DFT results

## Cr1 Ni1 Ta1 in No. 38
r2SCAN results
abs(m_spin) on Ta (SOC): 0.24 Bohr magnetons
abs(m_spin) on Cr (SOC): 1.68 Bohr magnetons
total m_s (with SOC): 0.60 μB per formula unit

## Ba6SrZr(BO3)6 in R-3
r2SCAN results
first-order pressure coefficient of the electronic gap: 35.0 meV/GPa
computed V(dE_g/dV): -2.38 eV
computed volume deformation potential of the minimum direct band gap: -1.66 eV
B: 68.0 GPa

## MgCd2TeO6 in P21/c
r2SCAN results
V_zz at the Mg nucleus: 0.52 ×10²¹ V/m²
EFG asymmetry parameter η at the Mg site: 0.94
absolute value of the nuclear quadrupole coupling constant of magnesium: 2.52 MHz
highest nuclear quadrupole resonance frequency of magnesium: 0.672 MHz
V_zz at the Cd nucleus: -6.30 ×10²¹ V/m²
EFG asymmetry parameter η at the Cd site: 0.32

## Cs2 F4 Ge1 in No. 11
r2SCAN results
volume: 30.0 A^3/atom